Within PET-MAD-S 1.6+D3(BJ) (machine-learned potential), a (110)-oriented TaOsSb surface (F-43m) (t_film = 13.1 Å) is found to have a surface energy γ of 2.49 J/m².

Within r²SCAN, a neutral Se vacancy (next to 3 In and 1 Sn) in MgSnIn4Se8 (R3m) (28-atom cell) is found to have a mean outward displacement of first-shell atoms from the defect site of -0.173 Å and a maximum displacement of a host atom from its unrelaxed position of 0.961 Å.

Cl-site Br in K2OsO2Cl4 (I4/mmm) (1 of 16 replaced) was studied in GGA-PBEsol, where its substitution energy equals 0.31 eV.

Within LDA, a sheet of GeO (Pca21) (1 layer) is found to have an IP of 5.79 eV.

Within GGA-PBEsol, La8As5P (I-4) is found to have an elastic stiffness coefficient c33 of 132.0 GPa, an elastic stiffness coefficient c44 of 29.65 GPa and a νH of 0.274.

Nb2W2S5Se3 (Pm) was studied in rev-vdW-DF2, where its D(E) averaged from about 0.4 eV below to about 0.4 eV above EF equals 0.512 states/eV per atom.

The (001) surface of MgV4S8 (F-43m) (9.7 Å film) was studied in HISS (remark: doubtful: the cells may be in different spin or electronic states, so their differences needn't come from the stated change), where its maximum site-projected spin moment equals 1.718 μB.

Ca4GeS5 (I4) was studied in GGA-PBEsol, where its theoretical electronic band gap equals 1.86 eV.

O substituting for F (site 2 of 3) in FrY2F7 (Cmmm) (1 in 21) was studied in GGA-PBEsol, where its theoretical widest gap in the density of states around EF equals 5.100 eV and its theoretical energy gap between occupied and unoccupied states equals 0.602 eV.

Ta-site W in copper(II) tantalate (Immm) (1 of 8 replaced) was studied in r²SCAN, where its cell parameter a equals 7.460 Å, its cell parameter along the b axis equals 7.537 Å, its c equals 7.551 Å, its average nearest-neighbor distance at the 6-coordinate dopant site equals 1.927 Å and its lattice volume change on a per-atom basis equals -0.211 %.

LaAu2In (P63/mmc) was studied in MACE-MPA-0 (machine-learned potential), where its B0 equals 73 GPa.

Within GGA-PBEsol, N-site O in Hf2ZrCN2 (C2/m) (1 of 10 replaced) is found to have a D(E) averaged from about 0.4 eV below to about 0.4 eV above EF of 0.266 states/eV per atom.

Within GGA-PBEsol, a film with its surfaces parallel to the (001) planes of ScNbGe (ca. 7 Å thick, in the ordered crystal's own setting, outermost Sc sites occupied by La) is found to have a mean nearest-neighbour distance of 2.797 Å, a thickness between the outermost atoms of 6.103 Å and a substituent–host nearest-neighbor distance in the film of 2.975 Å.

Pb-site Ga in tetragonal perovskite lead(II) titanate (dopant: Ga, 25%) was studied in LDA+U, where its theoretical widest gap in the density of states around EF equals 1.142 eV and its theoretical energy gap between occupied and unoccupied states equals 0.000 eV.

Within r2SCAN+D3(BJ), Te-site P in SbTeBr (C2/m) (1 of 12 replaced) is found to have a cell parameter a of 15.00 Å, a cell parameter along the b axis of 4.131 Å, a c of 7.169 Å, an average nearest-neighbor distance at the 3-coordinate dopant site of 2.594 Å and a lattice volume change on a per-atom basis of -1.760 %.

a (11-20)-oriented Li4ZnN2 surface (R-3m) (t_film = 5.4 Å) was studied in mBEEF, where its IP equals 4.09 eV.

Within GGA-PBEsol, Sc2Rh5GaB2 (P4/mbm) is found to have a D(E) averaged from about 0.4 eV below to about 0.4 eV above EF of 0.302 states/eV per atom.

Within GGA-PBEsol, neutral Ti on the Ge site in Ti6PtGe2 (P-62m) (relative to the pure elements, supercell of 27 atoms) is found to have a ΔEf of 2.36 eV.

a (110)-oriented Sn3GeSe4 surface (P2/c) (t_film = 10.5 Å) was studied in GGA-PBEsol, where its mean nearest-neighbour distance equals 2.710 Å, its slab thickness between the outermost nuclei equals 9.107 Å and its shortest interatomic distance equals 2.531 Å.

a (11-20)-oriented Ta3WC3 surface (R3m) (t_film = 7.7 Å) was studied in HISS (remark: doubtful: it includes the strain energy of another functional's geometry), where its surface energy γ equals 3.67 J/m².

Within HSE, a (11-20)-oriented InAl3P2As2 surface (R3m) (t_film = 4.0 Å) is found to have a theoretical electronic band gap of 2.73 eV.

A neutral Zn interstitial in CdZn5SSe5 (Cm) (relative to the pure elements, supercell of 36 atoms) was studied in HSE, where its ΔEf equals 2.59 eV.

a (110)-oriented Cr8Ru surface (I4/mmm) (t_film = 18.1 Å) was studied in LDA, where its theoretical electronic band gap equals 0.00 eV.

Within HSE, the (001) surface of LuPO4 (I41/a) (5.5 Å film) is found to have a conduction band minimum below the vacuum level of 2.01 eV.

Tl2HgSnTe4 (I-42m) was studied in SCAN (remark: doubtful: it includes the strain energy of another functional's geometry), where its formation enthalpy equals -0.23 eV atom⁻¹.

Within r2SCAN+D3(BJ)-ATM, S-site Bi (next to 1 Mo and 2 Ti) in TiMo3S2Se6 (Cm) (1 of 4 replaced) is found to have a D(E) averaged from about 0.4 eV below to about 0.4 eV above EF of 0.290 states/eV per atom.

Within r²SCAN, a neutral Cl interstitial in CsRbK2Cl4 (P2/m) (32-atom cell) is found to have a total spin moment per cell of 1 μB and a maximum site-projected spin moment of 0.482 μB.

Within vdW-DF3-opt1, a (100) film of Au3CuIn (about 8 Å thick (on the ordered crystal's own axes)) is found to have a WF of 4.78 eV.

a (100)-oriented VBiO3 surface (Pnma) (t_film = 8.4 Å) was studied in GGA-PBEsol, where its magnetization M equals 0.36 μ_B/atom.

Within SCAN+rVV10, a (010)-oriented Sr2Bi2O2S3 surface (C2/m) (t_film = 7.9 Å) (remark: doubtful: it includes the strain energy of another functional's geometry) is found to have a surface energy γ of 0.72 J/m².

Within HSE, a neutral interstitial He atom in LaBSiO5 stillwellite (P31) (supercell of 24 atoms) (remark: doubtful: the cells may differ in a second way, such as a distortion that only some of them made, so their differences needn't come from the stated change) is found to have a theoretical widest gap in the density of states around EF of 7.432 eV and a theoretical energy gap between occupied and unoccupied states of 7.432 eV.

Within HSE, IrNi2Sb6 (P-31m) is found to have a theoretical electronic band gap of 0.00 eV.